Computed values

Within GGA-PBEsol, BaLi2PH [Cmcm, #63] is found to have a reciprocal of the direction-averaged inverse hole effective mass of 0.392 m_e. Within r²SCAN, Mg6S2Se3Te [Pm] is found to have a reciprocal of the direction-averaged inverse hole effective mass of 0.655 m_e. In experiments on Ag2Te (β, Fm-3m), the hole mass is 1.5 m_e. Ag2Te [Cmcm, #63] was studied in OFR2 (remark: doubtful: the gap is so narrow that the bands may be inverted), where its reciprocal of the direction-averaged inverse hole effective mass equals 0.251 m_e. Pb2SrBaTe4 [P2/m, #10] was studied in SOGGA, where its reciprocal of the direction-averaged inverse hole effective mass equals 0.310 m_e, its Voigt–Reuss–Hill shear modulus equals 20.88 GPa, its Young's modulus (Voigt–Reuss–Hill average) equals 53.27 GPa, its ν (Hill average) equals 0.276 and its polycrystalline longitudinal sound velocity equals 3.183 km s⁻¹. BiSc2LiO6 [R3, #146] was studied in AM05 (remark: doubtful), where its reciprocal of the direction-averaged inverse hole effective mass equals 2.021 m_e. Within r²SCAN, CaTaNO2 [Imma] is found to have a reciprocal of the direction-averaged inverse hole effective mass of 0.343 m_e. NiPtF6 [P312] was studied in r²SCAN (remark: doubtful), where its reciprocal of the direction-averaged inverse hole effective mass equals 6.456 m_e. CuAsO4 [C2/m, #12] was studied in vdW-DF-cx (remark: doubtful: it relaxed to a cell whose proportions differ from the given one's by over 8%), where its reciprocal of the direction-averaged inverse hole effective mass equals 6.628 m_e. C2Cl3N [P21/c, #14] (at 1.5 GPa) was studied in LDA, where its reciprocal of the direction-averaged inverse hole effective mass equals 2.931 m_e. Within HSE06, β-cristobalite SiO2 [I-42d, #122] (+2.4% biaxial strain in the (100) plane, other dimensions held) (remark: doubtful: two programs disagree under PBEsol) is found to have a reciprocal of the direction-averaged inverse hole effective mass of 2.122 m_e. NbAlPb2O6 [Fm-3m, #225] (+2.4% uniaxial strain along [110]) was studied in GLLB-SC, where its reciprocal of the direction-averaged inverse hole effective mass equals 0.467 m_e. Within TASK, Te2I [C2/m, #12] is found to have a reciprocal of the direction-averaged inverse hole effective mass of 0.333 m_e. CaBr2 [R-3m, #166] was studied in r2SCAN+rVV10, where its reciprocal of the direction-averaged inverse hole effective mass equals 0.969 m_e. Within r2SCAN+D3(BJ), C2H8Cl2N4O2Zn [P-1] is found to have a reciprocal of the direction-averaged inverse hole effective mass of 4.902 m_e. Ga2B3N5 [Cm, #8] (+0.75% biaxial strain in the (010) plane) was studied in r²SCAN (remark: doubtful), where its reciprocal of the direction-averaged inverse hole effective mass equals 0.636 m_e. Within GGA-PBEsol, Pb2CdHgSe4 [I-42m] is found to have a reciprocal of the direction-averaged inverse hole effective mass of 0.700 m_e.